Mg7LaNaAs6 [P312] / r²SCAN / volume: 23.2 Å³/atom
BiTlF4 [P21/m] / G0W0 with spin-orbit coupling / calculated E_gap: 5.71 eV
GeAs4Te7 [P3m1] / optB86b-vdW / total magnetic moment per atom: 0.00 Bohr magnetons per atom
Cr5Cs12O16F7 [R-3m] / r2SCAN+U / formation enthalpy: -2.35 eV per atom
HfScLiS3 [P3m1] / HSE / calculated E_gap: 0.00 eV
cobalt trifluoride [I41/amd] / r2SCAN+rVV10 / formation enthalpy: -2.12 eV per atom; vs experiment: CoF3 (rhombic): formation enthalpy = -811 kJ/mol
Li5Sb [P6/mmm] / GGA-PBE / formation enthalpy: -0.42 eV per atom
Nb4BaO6 [P4/mmm] / r²SCAN / D_calc: 6.96 g/cm³ / decomposition energy ΔEd (compound minus competing phases): -3 meV per atom / cohesive energy of the solid: 6.74 eV per atom / density of states at the Fermi level: 0.21 per eV per atom
GdRb3Cs4O5 [R3] / GGA-PBE / D_calc: 4.19 g/cm³ / decomposition energy ΔEd (compound minus competing phases): 62 meV per atom / cohesive energy of the solid: 3.29 eV per atom
Mn2GeSiTe6 [R3], transition: Curie / PBE force theorem / Curie-Weiss temperature ΘCW from force-theorem exchange parameters: 120 K / magnon bandwidth from the magnetic force theorem: 26 meV
CsYCdTe3 [Cmcm] / r2SCAN+rVV10 / total magnetic moment per atom: 0.00 Bohr magnetons per atom
sodium manganese pyrophosphate [C2/c] / r2SCAN+U / calculated E_gap: 3.16 eV